Calculated properties

Within GGA-PBEsol, sodium lanthanum bismuth selenide (Na₂LaBiSe₄) (space group P2/m) is found to have a formation energy per atom of -1.22 eV atom⁻¹.
Within HSE, the Hf-Cu-Zn compound HfCu₄Zn (space group F-43m) is found to have a formation energy per atom of -0.13 eV atom⁻¹.
As₂Te₂Se (space group Immm) was studied in DFT-LDA, where its formation energy per atom equals 0.01 eV atom⁻¹.
Within DFT-LDA, CsK2InCl6 (space group R3) is found to have a formation energy per atom of -1.96 eV atom⁻¹.
Within GGA-PBEsol, Pb₃Sn₂Se₂Te₃ (space group R3m) is found to have a formation energy per atom of -0.40 eV atom⁻¹.
VCu3 (space group Fm-3m) was studied in rSCAN (remark: doubtful: it includes the strain energy of another functional's geometry), where its formation energy per atom equals 0.17 eV atom⁻¹.
Within HSE, Al₂B₃P₄N (space group R3m) is found to have a formation energy per atom of -0.03 eV atom⁻¹.
Ga₂STe₂ (space group Imm2) was studied in GGA-PBEsol, where its formation energy per atom equals -0.39 eV atom⁻¹.
Within GGA-PBEsol, scandium indium gallium nitride (Sc₂InGa₃N₆) (space group Pm) is found to have a formation energy per atom of -0.68 eV atom⁻¹.
zinc platinum antimonide (ZnPtSb) (space group F-43m) was studied in mBEEF, where its formation energy per atom equals -0.57 eV atom⁻¹.
cadmium zinc telluride (CdZn₄Te₅) (space group R3m) was studied in TPSS (remark: doubtful: it includes the strain energy of another functional's geometry), where its formation energy per atom equals -0.39 eV atom⁻¹.
ZrHfN2 (space group P-6m2) was studied in DFT-LDA, where its formation energy per atom equals -2.19 eV atom⁻¹.
Within WC, strontium magnesium oxide (Sr₃MgO) (space group Pm-3m) (remark: doubtful: it includes the strain energy of another functional's geometry) is found to have a formation energy per atom of -1.10 eV atom⁻¹.
the Ti-Nb-Co-Pd compound Ti₆Nb₄CoPd (space group I4/mmm) was studied in HSE, where its formation energy per atom equals -0.03 eV atom⁻¹.
Cd₃SbBrCl₂ (space group Pm) was studied in MACE-MPA-0 (machine-learned potential), where its formation energy per atom equals -0.72 eV atom⁻¹.
Within DFT-LDA, Na₂CdGeSe₃S (space group Cm) (remark: doubtful: it includes the strain energy of another functional's geometry) is found to have a formation energy per atom of -0.72 eV atom⁻¹.